DFT results

r2SCAN meta-GGA run on BaMg5Si3 (Cmcm, #63) finished: colour CIELAB (L*) = 78, colour CIELAB (a*) = 0.00, colour CIELAB (b*) = -1, colour CIELAB (C*) = 1
r2SCAN meta-GGA run on Ca6Cu3Ge5 (Cm) finished: states at the Fermi level per eV per atom of its element (Ca 3d) = 0.29, states at the Fermi level per eV per atom of its element (Cu 3d) = 0.094, states at the Fermi level per eV per atom of its element (Ge 4s) = 0.009, states at the Fermi level per eV per atom of its element (Ge 4p) = 0.35
r2SCAN meta-GGA run on Sr2CuAg3 (Fmmm) finished: reflectance (450 nm) = 58 %, reflectance (550 nm) = 64 %, reflectance (633 nm) = 59 %, reflectance (650 nm) = 59 %
r2SCAN meta-GGA run on Ba5Re3O15Cl (P63cm, #185) finished: elastic constant (C11) = 94.5 GPa, elastic constant (C12) = 41.2 GPa, elastic constant (C13) = 40.9 GPa, elastic constant (C33) = 86.3 GPa, elastic constant (C44) = 21.7 GPa